The Al-Ta pair (AlZr–TaHf) in HZO (HfZrO4) in Pc, #7 (polar orthorhombic phase, Hf and Zr in alternate (001) planes, charge -2, atom: Al with 6 O at 1.90 to 2.03 Å, part of the defect) was studied in r²SCAN ΔSCF (remark: such values missed their lab check, which had only other elements), where its Al 2p XPS chemical shift vs. Al on the Hf site (q = -1) equals -0.24 eV, its initial-state Al 2p binding-energy shift with respect to the Al_Hf defect with charge -1 equals -0.19 eV and its core-hole screening contribution to the Al 2p binding-energy shift with respect to substitutional Al_Hf with charge -1 equals -0.05 eV.

Within rev-vdW-DF2, CH3CH2OH* dissociation to CH3CH2O* + H* on C2H5/Ru(0001) with 4.9 C2H5 species/nm² (simulation cell of 1.02 nm² in the surface plane) (remark: not checked against measurements; the layer has a lower arrangement that the search missed; the search may have missed a lower arrangement of the layer) is found to have a reaction energy relative to isolated adsorbed species, without coadsorbate interactions of -0.48 eV.

Within rev-vdW-DF2, the reaction Nb(CH3)3Cl2* → Nb(CH2)(CH3)2Cl2* + H* on Si-terminated NbSi2(10-12) precovered with 7.8 Cl per nm² (1.53 nm² cell) (remark: this method missed its lab check on clean surfaces' barriers; the layer has a lower arrangement that the search missed; the surface itself rearranges; the layer rearranges into a higher form than its reference, and a lower one may exist) is found to have an energy of the activated complex relative to the reactant in the gas phase of 1.21 eV.

Cd on Ga's site at the Ga core of the 90° Shockley partial in GaAs in F-43m (Burgers vector 1/6⟨112⟩, line along ⟨110⟩, glide plane (111), core structure: glide set, with the double-period reconstruction, one defect per 16.0 Å of line) was studied in r²SCAN (remark: this method missed its lab check in Si; includes the potential of a charged line, which depends on the cell), where its E_b to the dislocation (E_b > 0 attractive), E_F at midgap, q_core = +1, q_bulk = -1 equals 0.33 eV and its defect–dislocation binding energy for q = -1, positive for attraction equals 0.23 eV.

Within r²SCAN-D4//ωB97X-D3(BJ), the protolysis of Ta(C5H5)(CO)4 with PH3 in the gas phase, yielding Ta(PH2)(CO)4 + CpH (remark: the same calculation in ωB97M-V missed its lab check on activation energies; the saddle lies below the separated products) is found to have an enthalpy of the singlet transition state relative to the separated reactants at 298 K of 171.4 kJ/mol.

Au_{i} diffusion in tantalum diboride (TaB2) in P6/mmm, #191 was studied in r²SCAN, where its magnetic moment of the gold atom in the minimum-energy configuration equals 0 μ_B, its relaxation volume Ω_rel of the lowest-energy state equals 28.8 Å3, its d_min(Au-B) in the lowest-energy configuration equals 2.04 Å and its d_min(Au-Ta) in the lowest-energy configuration equals 2.62 Å.

An In atom (bonded to 6 O; 2.61 Å from the defect) at interstitial H (charge -1; as a hydroxyl; nearest metals Ga at 2.3 Å, In at 2.6 Å, In at 2.8 Å, In at 2.8 Å and Ga at 3.0 Å) in amorphous multicomponent oxide with In, Ga and Zn cations in a mole ratio of 3:1:2 was studied in HSE06 on r²SCAN geometries (remark: such values missed their lab check, which had only other elements; a learned potential made the glass; it may ionize in a larger cell; metals trap two of the electrons, and in HSE06 such forms are almost never as stable as charge +1), where its C_Q (e²qQ/h) of ¹¹⁵In equals 160 MHz.

gallium nitride (GaN) in F-43m, #216 was studied in RPBE, where its lattice parameter a equals 4.586 Å. As measured, GaN (F-43m) has a = 4.51 Å (cubic).

An In atom (neighbours O at 2.09, 2.11, 2.12 and 2.22 Å; nearest metal Zn at 2.99 Å; 1.99 Å from the defect) with the most spin in its sphere at an O vacancy with one H 2.0 Å away (charge 0; as H on metal; the missing O was bonded to 2 In and 2 Zn; the metals nearest to the vacant site are Zn at 1.9 Å, In at 2.0 Å, In at 2.2 Å, Zn at 3.0 Å and Zn at 3.3 Å) in amorphous In-Zn-O with In:Zn = 1:2 was studied in LAK on r²SCAN geometries (remark: not checked against measurements; a learned potential made the glass; it may ionize in a larger cell; the isotropic part lacks core polarization; this form is never the stable one in HSE06), where its isotropic ¹¹⁵In HFCC equals 1456 MHz, its principal hyperfine parameter A_ii of ¹¹⁵In (smallest in magnitude) equals 1387 MHz, its principal hyperfine parameter A_ii of ¹¹⁵In (second largest in magnitude) equals 1389 MHz and its principal hyperfine parameter A_ii of ¹¹⁵In (largest in magnitude) equals 1591 MHz.

Within ωB97M-V//ωB97X-D3(BJ), the gas-phase ion-pair formation e⁻ + AlCl2(SMe) → AlCl2⁻ + SMe⁺ (rearranged) + e⁻ (remark: not checked against measurements) is found to have a thermochemical reaction threshold ΔE(0 K) of 9.26 eV.

The Li-vacancy pair (LiZn–VSe) in zincblende zinc selenide (charge -1, atom: Zn with 3 Se at 2.52 to 2.60 Å and 2 Zn at 2.97 to 2.98 Å, 1.9 Å from the defect) was studied in PBEsol ΔSCF on r²SCAN geometries (remark: such values missed their lab check, which had only other elements), where its Zn 2p core-level binding energy shift from the defect-free crystal equals -0.25 eV.

Within r²SCAN, Zr incorporated on the Nb sublattice (ZrNb) in niobium trialuminide (NbAl3) in I4/mmm, #139 is found to have a QTAIM atomic charge q(Zr) of 0.61 e, a Zr magnetic moment of 0 μ_B, a defect relaxation volume of 6.3 Å3 and a closest Zr-Al contact of 2.74 Å.